Nb4VMo in P-3m1
functional: DFT-PBEsol
electronic density of states near the Fermi level (within about 0.2 eV): 1.301 states/eV per atom
Hill-averaged shear modulus GH: 33.53 GPa
Young's modulus (Voigt–Reuss–Hill average): 95.15 GPa
C11: 236.8 GPa
C12: 173.0 GPa
C13: 181.7 GPa